Computed values

Calculations on a shorted capacitor of wurtzite Al0.67Sc0.33N (0001) between Pt(111) electrodes (8 cation planes thick, ordered alloy with zigzag chains of the rarer cation, fcc Pt strained to fit the film, abrupt single-domain model, with Si in place of all the outermost cations at its top interface) with TASK on r2SCAN+rVV10 geometries (remark: not checked against measurements; an electrode reconstructed) yield an average electron barrier of the two contacts, poled up minus poled down of 0.13 eV.
With rev-vdW-DF2//r2SCAN+rVV10, we obtain for the reaction Ru(EtCp)2 → C14H17Ru* + H* (by C-H scission; Ru(EtCp)2 = bis(ethylcyclopentadienyl)ruthenium) at a full inhibitor layer of pivalic acid (bound by tBuCOOH → C5H9O2* + ½ H2; 3.8 per nm²), less one molecule per cell, on bare Ru(0001) surface (supercell area of 1.57 nm²) (remark: not checked against measurements; the inhibitors move aside, over an unknown barrier) a ΔE_rxn (separated reactants → adsorbed products) of -0.14 eV.
With ωB97X-D3(BJ), we obtain for a ligand-exchange intermediate for ZrCl4(g) + Al(C2H5)3(g) → Zr(C2H5)Cl3(g) + Al(C2H5)2Cl(g) (singlet, with both the reactant and the product bonds) an interatomic distance R(Zr-Cl) for the bond cleaved during the reaction of 2.62 Å, a Zr-Cl Mayer bond order (bond broken by the reaction) of 0.51, an interatomic distance R(Al-C) for the bond cleaved during the reaction of 2.02 Å, an Al-C Mayer bond order (bond broken by the reaction) of 0.71, a zirconium–carbon distance for the bond that the reaction forms of 2.57 Å and a Mayer bond order for the zirconium–carbon bond established in the course of the reaction of 0.41.
With r2SCAN+rVV10, we obtain for the reaction AlMe2(OiPr) → AlMe(OiPr)* + Me* (AlMe2(OiPr) = isopropoxodimethylaluminium) on OH-covered Cu2O(100) (5.6 bridging OH per nm²), a model for native Cu oxide (supercell area of 1.43 nm²) (remark: this method missed its lab check on barriers; includes a rearrangement of the surface) an activation barrier from the adsorbed state of 1.08 eV.
Calculations on a vacancy of O next to interstitial H in α-Al2O3 (space group R-3c) (charge +1, C2 symmetry, local vibrational mode: the highest of 3) with PBEsol at r2SCAN's lattice (remark: the H fills the vacancy) yield a harmonic frequency ω of 1259 cm-1.
With ωB97M-V//ωB97X-D3(BJ), we obtain for the gas-phase dissociative ionization e⁻ + WF5(NHMe) → WF4(NHMe)⁺ + F + 2 e⁻ (remark: not checked against measurements) a thermodynamic energy threshold E_thr at 0 K of 12.62 eV.
Calculations on CN-covered Al/Sc-terminated Al3Sc(111) (A = 1.16 nm²) with RPBE//rev-vdW-DF2 (remark: not checked against measurements; the surface itself rearranges; may be far too high, as forms that rebuild the surface were set aside) yield a ΔE_f per adsorbate at θ = 6.9 nm⁻² (ref. CH4(g), NH3(g), H2(g)) of 2.78 eV, a ΔE_f per adsorbate at θ = 7.7 nm⁻² (ref. CH4(g), NH3(g), H2(g)) of 2.83 eV and a ΔE_f per adsorbate at θ = 8.6 nm⁻² (ref. CH4(g), NH3(g), H2(g)) of 2.92 eV.
With PBEsol on HSE06 geometries, we obtain for antisite Ga on the As sublattice (GaAs) in zinc blende gallium(III) arsenide (charge +1, spin 3/2, about Td symmetry, nucleus: Ga with 4 As at 2.45 to 2.46 Å, 4.72 Å from the atom with the most spin, mean of 12 alike) (remark: the ground state is unsure; the isotropic part lacks core polarization) a gallium-69 contact hyperfine constant of -3.12 MHz and a ⁶⁹Ga anisotropic hyperfine parameter b (A∥ = a + 2b) of -0.11 MHz.
Calculations on a Mg vacancy (VMg) in rock salt magnesia (charge +1, spin 3/2, about C2v symmetry, nucleus: Mg with 6 O at 2.06 to 2.13 Å, 2.12 Å from the atom with the most spin, mean of 2 alike) with r2SCAN on HSE06 geometries (remark: HSE06, which gave the structure, may spread the hole too far; the isotropic part lacks core polarization) yield an isotropic HFCC of magnesium-25 of 1.21 MHz and an axial component b of the ²⁵Mg hyperfine tensor (A_∥ = A_iso + 2b) of 0.05 MHz.
Calculations on the reaction PCl3 → PCl2* + Cl* (opening one of the surface's Si-Si bonds) on Si(100)-(2×1), with one Cl on each dimer atom (1.18 nm² cell, gas at 10 Pa) with transition-state theory on r2SCAN+rVV10 (remark: this method missed its lab check on sticking probabilities; the product can fall back, so it assumes a further step that takes 1 s) yield a log10 of the net rate per site in s⁻¹ at 150 °C, ignoring competing reactions of -27.2, a log10 of the net rate per site in s⁻¹ at 250 °C, ignoring competing reactions of -24.5, a log10 of the net rate per site in s⁻¹ at 350 °C, ignoring competing reactions of -22.7 and a log10 of the net rate per site in s⁻¹ at 450 °C, ignoring competing reactions of -21.4.
With r2SCAN ΔSCF on r2SCAN+rVV10 geometries, we obtain for a Si atom (in Cl5Si2; bonded to 2 Cl and Si, and to Co of the surface) of reacted Si2Cl6 (split into Cl5Si2 (on Co) and Cl (on Co and Si)) on clean Si-Co-Si trilayer-terminated CoSi2(111) (surface concentration Γ = 0.91 nm⁻²) (remark: not checked against measurements; other products may be lower) a ΔBE(Si 2p3/2) vs. Si bonded to 3 Cl and Si in Si2Cl6(g) after adding Φ of the adsorbate-free surface of -3.23 eV, a Si 2p3/2 BE shift due to initial-state effects (reference: Si attached to 3 Cl and one other Si in an isolated Si2Cl6 molecule, after addition of the work function of the surface without adsorbate) of -0.82 eV and a final-state term of the Si 2p3/2 CLS (ref. Si bound to 3 Cl and Si in Si2Cl6 gas, adsorbate-free surface WF added) of -2.41 eV.
With harmonic transition-state theory on r2SCAN+rVV10//rev-vdW-DF2, we obtain for the reaction Al(CH3)3Cl* → Al(CH3)3* + Cl* on Al-terminated γ-TiAl(110) (remark: the same calculation in rev-vdW-DF2 missed its lab check on barriers; only an estimate, as no saddle converged; the slab's lower magnetic state isn't used) a log10 k_fwd (s⁻¹) at 200 °C of 7.5, a log10 k_fwd (s⁻¹) at 300 °C of 8.4, a log10 k_fwd (s⁻¹) at 400 °C of 9.1 and a base-10 logarithm of the per-site reverse rate constant in s⁻¹ at 300 °C and unit coverages of 5.8.
Calculations on ZrO2, polar orthorhombic phase (Pca21) (epitaxially strained to the (111) plane of the polar phase at 0% biaxial strain, in its own lowest-energy orientation) with DFT-LDA (remark: not checked against measurements) yield a theoretical energy gap of 3.9 eV.
Calculations on adsorbed MoF3 on Si-terminated tetragonal MoSi2(112) with optB88-vdW//rev-vdW-DF2 (remark: the same calculation in rev-vdW-DF2 missed its lab check on binding energies) yield a ΔG of adsorption at 200 °C and a pressure of 10 Pa, harmonic adsorbate model of -1.99 eV, a ΔG of adsorption at 300 °C and a pressure of 10 Pa, harmonic adsorbate model of -1.70 eV and a ΔG of adsorption at 400 °C and a pressure of 10 Pa, harmonic adsorbate model of -1.41 eV.
Calculations on N on F's site in rhombohedral YOF (space group R-3m) with r2SCAN with HSE06 band edges (remark: a further charge may be stable) yield a q_min (lowest stable charge state) of -2 e.
Calculations on the gas-phase dissociative ionization e⁻ + ZnMe(SiMe3) → ZnMe⁺ + SiMe3 + 2 e⁻ with r2SCAN-D4//ωB97X-D3(BJ) (remark: not checked against measurements) yield a thermodynamic energy threshold E_thr at 0 K of 10.17 eV.